DFT results

## gas-phase reaction BH2(OtBu) → BH2(OH) + Me2C=CH2
ωB97M(2)//PBE0-D3(BJ) results
remark: not checked against measurements
enthalpy of reaction at 298 K: 66.7 kJ/mol

## loss of one H atom from adsorbed CH3C(CH2)CH2 to the N/Ti-terminated TiN(100) surface, leaving CH3C(CH)CH2* and H*
harmonic transition-state theory on optB88-vdW//rev-vdW-DF2 results
remark: the same calculation in rev-vdW-DF2 missed its lab check on barriers
log10(k1/s⁻¹), forward step, T = 200 °C: -7.4
log10(k1/s⁻¹), forward step, T = 300 °C: -3.9
log10(k1/s⁻¹), forward step, T = 400 °C: -1.3
log10 of the site-normalized backward rate constant in s⁻¹ at unit coverages, 300 °C: 8.9

## elementary step Mo(NH2)F5* → Mo(NH2)F4* + F* on β-Mo2N(001) (Mo/N termination)
rev-vdW-DF2 results
remark: this method missed its lab check
reaction barrier measured from the adsorbed reactant: 0.22 eV

## amorphous indium gallium zinc oxide with an atomic ratio of In:Ga:Zn = 3:1:1, In atom (bonded to 5 O; 3.68 Å from the defect) at an O vacancy (charge 0; the missing O was bonded to 2 In and 2 Zn; nearest metals In at 1.8 Å, Zn at 2.0 Å, Zn at 2.1 Å, In at 2.4 Å and Zn at 3.2 Å)
LAK on r²SCAN geometries results
remark: such values missed their lab check, which had only other elements; a learned potential made the glass
quadrupole coupling constant C_Q of ¹¹⁵In: 155 MHz

## LiCaGe2 (Pnma), r2SCAN structure, axes b < a < c
DFT-HSE06 results
average Fermi velocity: 5.18 ×10⁵ m/s

## gaseous Zr(OMe)4(OH2), name: aquatetramethoxozirconium
ωB97X-D3(BJ) results
distance from the Zr centre to the nearest ligand O atom: 1.928 Å
maximum Zr–O distance (central atom to ligand): 2.436 Å
O-Zr-O bond angle (min.): 73 °
widest O–Zr–O angle: 170 °

## Pca2₁ HfO2 with Al on 3.12% and Ta on 3.12% of the cation sites, stress-free, one quasi-random Hf30AlTaO64 cell, single domain, axis 1 the long one and 3 along the polarization as counted from fluorite
r²SCAN+rVV10 results
remark: not checked against measurements
C44: 95 GPa
C55: 94 GPa
C66: 133 GPa

## intact Hf–O bond near the amorphous HfO2/amorphous InGa3Zn2O8 interface, 3.0 Å into the amorphous HfO2 from interface 1, total charge 0, reaction: among the atoms of Hf-O + HF, a step that breaks O-Hf, O-H, O-Hf, O-Hf, Hf-O, Hf-O and Hf-F and forms Zn-O, O-Hf, O-Hf, O-Hf, O-Hf, O-Hf, O-H, Hf-F, Hf-O, Hf-F and Hf-O
HISS results
remark: one path at one site in one model; a more direct path may be much lower; may include a change elsewhere in the stack; more than one step, with one saddle converged; not checked against measurements
transition-state energy relative to the isolated neutral site and gas-phase HF: 0.21 eV

## amorphous Ga-Zn oxide (Ga:Zn = 1:2), O atom (bonded to 3 Ga; 3.79 Å from the defect) at interstitial H (charge +1; as a hydroxyl; nearest metals Zn at 2.5 Å, Zn at 2.5 Å, Zn at 2.7 Å, Zn at 2.9 Å and Zn at 3.2 Å)
LAK on r²SCAN geometries results
remark: such values missed their lab check; a learned potential made the glass; includes a lasting rearrangement of the glass
C_Q(¹⁷O): 4.33 MHz

## H⁻ formation from gaseous AlH2F by electron-induced ion-pair dissociation, leaving AlHF⁺
ωB97M-V//ωB97X-D3(BJ) results
remark: not checked against measurements
minimum energy thermochemically required for the reaction at 0 K: 10.50 eV

## 3C-carborundum (F-43m), In_C defect, charge +2, 3 unpaired electrons, no free-carrier scattering
r²SCAN + T-matrix and Boltzmann transport results
remark: this method missed its lab check on dopants that give free carriers; the defect's scattering is probably a little low; leaves out scattering by the defect's spin or reorientation; may not be converged in the phonon mesh
κL at 300 K with 1 × 10¹⁷ defects/cm³: 502 W/mK
κL at 300 K with 1 × 10¹⁸ defects/cm³: 483 W/mK
κL at 300 K with 1 × 10¹⁹ defects/cm³: 390 W/mK
κ_latt(300 K) at a defect concentration of 1×10²⁰ cm⁻³: 181 W/mK

## step in which adsorbed Ir(CH2CHCH2)(CO)3 and adsorbed O react to give adsorbed Ir(CO)3 and adsorbed CH2CH(CH2)O on Ir(111)
harmonic transition-state theory on RPBE//rev-vdW-DF2 results
remark: a bond is so stretched that an adsorbate may be little more than its pieces; a ligand is bound by another atom than usual; the saddle is only one stage's, and another may be higher; the barrier may be far too high, as the path may not begin at the reactant's lowest pose; DFT didn't follow the whole path
log10 of the forward rate constant in s⁻¹ at 200 °C, per site at unit coverages: -15.5
log10 of the forward rate constant in s⁻¹ at 300 °C, per site at unit coverages: -10.6
log10 of the forward rate constant in s⁻¹ at 400 °C, per site at unit coverages: -7.1